First-principles data

formula, symmetry, case, method, remark, result
Mo on Al's site in a stack of amorphous Al2O3 between Mo(110) electrodes, -, "9.0 Å from the electrode's outer plane at interface 1, in the amorphous Al2O3, at a site bonded to 4 O, 8.9×10¹³ per cm²", LAK, one site in one model; includes a wider rearrangement of the stack; a lone defect's would differ; not checked against measurements, formation energy at the electrode's Fermi level (against bcc Mo and fcc Al) 4.19 eV
S at the Σ5(001) twist GB in fcc Rh, -, "substituting for Rh, 2.77 solute atoms per nm²", r²SCAN + Landauer transport, this method missed its lab check on pure metals' clean boundaries; the solute changed the boundary's structure; may not be converged, increase in resistance-area product over the clean boundary 0.159 fΩ m²; Sharvin-corrected specific resistance 0.557 fΩ m²; average electron reflection coefficient 57.0 %; G/A (Landauer) 1.023 ×10¹⁵ S/m²
4H-SiC, P63mc, "B on C's site next to interstitial H, in its lowest form at each charge", DFT-HSE06, not checked against measurements, minimum principal component of the elastic dipole tensor for q = 0 (positive = expansive) 5.5 eV; middle principal value of the elastic dipole tensor P_ij at q = 0 (positive = expands the crystal) 10.3 eV; largest principal value of the elastic dipole tensor in charge state 0 (positive for lattice expansion) 11.3 eV
"dehydrated amorphous SiO2 with strained, exposed Si sites and 1.4 free OH/nm²", -, "Co atom (in C7H5CoO2; bonded to 7 C, and to Si of the surface) of reacted CoCp(CO)2 (inserted into a surface Si-O bond), coverage 0.69 per nm²", PBEsol ΔSCF on r²SCAN+rVV10 geometries, "its lab check passed, but had no case like this; one small patch, and a learned potential made the glass; the surface is metastable, as it has a lower form; its calibration, in a metal, may not carry over; other products may be lower; less sure for a transition metal in a compound", "Co 2p3/2 core-level binding energy (CLBE, from the surface's pre-adsorption vacuum level, aligned to one measured peak) 786.81 eV"